DFT results

| compound | symmetry | case | functional | remark | result |
|---|---|---|---|---|---|
| GaAs(110)-supported Nb_6 cluster (bare support) | - | most stable three-dimensional or standing geometry | r2SCAN+rVV10 | an atom lies within the surface | r_min(Nb-Nb) within the cluster 2.50 Å; closest contact with a surface As atom 2.56 Å; Q_Bader of the cluster 3.79 e; total Hirshfeld spin moment of the cluster 0.2 Bohr magnetons; E_adh, frozen free-cluster reference (positive = bound) 13.14 eV |
| ordered Mg0.25Zn0.75Se | P-43m | interstitial Al atom (Al_i), ordered phase of the alloy | HSE06 + a hydrogenic model with r2SCAN's band mass | a lower state may be missing; the guest may have taken a host atom's site; the host's gap may be too narrow; this method missed its lab check | donor level (+/0) above E_v 2.61 eV; donor level (+/0) below E_c 0.03 eV |
| cubic Y2O3 | - | complex formed by an Y-site vacancy and a N substitutional on O (VY–NO), 0 charge state, total spin 1, Y site with 6 bonds to O averaging 2.28 Å, approximate point group C1 | PBEsol on HSE06 geometries | such values missed their lab check; not corrected for spin contamination | ZFS parameter D (spin-spin only) 31902 MHz; unsigned ZFS E value (electron spin dipolar term only) 196 MHz |
| amorphous InGaZnO4 with 6.9 OH groups per square nanometer | - | reaction O-H* + O-ZnEt* → (O)2Zn* + C2H6 (later ligand exchange; following O-H* + ZnEt2 → O-ZnEt* + C2H6; the grafted Zn is bonded to two O of the surface), slab model with a 1.16 nm² lateral cell | r2SCAN+rVV10 | not checked against measurements; one patch of a glass that a learned potential made | reaction energy to infinitely separated products (best site among those sampled) 0.67 eV |
| α-cristobalite SiO2(101) with 4.9 single silanols per nm² | - | band of the Si-O stretch of OH bonded to Hf and Si (one mode per cell) at the reacting site after the step O-Hf(OMe)3* → O-HfH(OMe)2* + H2C=O (earlier: Hf(OMe)4 monomer binds at O-H and loses OMe as MeOH), 1.6 nm² cell | rev-vdW-DF2 | the product may have lower forms | average bond length for the stretching mode 1.687 Å |
| intermediate in the insertion reaction HfCl4 + SiHCl → Hf(SiHCl2)Cl3 in the gas phase | - | singlet state, off-pathway, with both old and new bonds present | PW6B95-D3(BJ)//ωB97X-D3(BJ) | not checked against measurements | enthalpy at 298 K with respect to the infinitely separated reactants -112.1 kJ/mol |
| cubic CaF2 | - | Re substitutional on Ca (ReCa) | DFT-HSE06 | spin-orbit coupling matters here, and is left out; less sure for a partly filled d or f shell; the host's gap may be too narrow | triple donor level (3+/2+) above E_v 3.33 eV; triple donor level (3+/2+) below E_c 6.12 eV; double donor level (2+/+) above E_v 4.69 eV; double donor level (2+/+) below E_c 4.75 eV; donor level (+/0) above E_v 6.75 eV; donor level (+/0) below E_c 2.69 eV |
| scission of the boron–oxygen bond of BF2-OSi(OH)3, a cluster model of borosilicate glass, by OH⁻ accompanied by N(CH3)4⁺ in water | - | microsolvated by 3 additional H2O, c(preassociated etchant) = 1 mol/L, associative path | ωB97M-V/C-PCM//B3LYP-D4 | this method missed its lab check | G(reactant complex) − G(separated reactants) at 25 °C -40.5 kJ/mol; Gibbs free energy of the first intermediate (adduct) relative to the separated reactants at 25 °C -131.3 kJ/mol; Gibbs free energy of TS2 (3 H transfers) relative to the separated reactants at 25 °C -7.2 kJ/mol; G_rel of intermediate 2 (adduct, 25 °C, reference: reactants at infinite separation) -26.0 kJ/mol; ΔG(TS3, B–O cleavage) vs. separated reactants at 25 °C -30.1 kJ/mol; Gibbs free energy of the product complex relative to the separated reactants at 25 °C -122.6 kJ/mol |